DFT results

Formula & Case & Method & Remark & Result \\
\hline
amorphous In-Ga-Zn-O (In:Ga:Zn = 2:1:2) & O atom (neighbours Zn at 1.93 Å (which has 5 O), Zn at 1.95 Å (4 O), Zn at 1.97 Å (4 O)), melt-quench model no. 4, without defects & HSE06 ΔSCF on r2SCAN geometries & not checked against measurements; a learned potential made the glass & core-electron binding energy shift ΔCEBE of O 1s from the O mean in the defect-free film 0.00 eV \\
a-HfO2 (6.7 OH/nm²) & O atom (bonded to H and C, and to Hf of the surface; donating an H bond to O) of intact adsorbed BuOH, adsorbate coverage of 0.84 per nm² & r2SCAN ΔSCF on r2SCAN+rVV10 geometries & not checked against measurements; one small patch, and a learned potential made the glass & core-level O 1s binding-energy shift (relative to O bonded to H and C in gaseous BuOH) -1.14 eV; initial-state part of the O 1s shift (relative to O bonded to H and C in gaseous BuOH) 0.67 eV; final-state (screening) part of the O 1s shift (relative to O bonded to H and C in gaseous BuOH) -1.81 eV \\